compound & symmetry & case & method & ordering energy from an MLIP-based cluster expansion [meV per atom] \\
\hline
triclinic Li10Mg9Ta4O24 & P1 & pair: Li Mg & PET-MAD, in a cluster expansion on structures that the potential relaxed and DFT didn't & 20 \\
Y8Rh3Pd21 & P4/mmm & pair: Pd Rh & PET-OMATPES, in a cluster expansion on structures that the potential relaxed and DFT didn't & 9 \\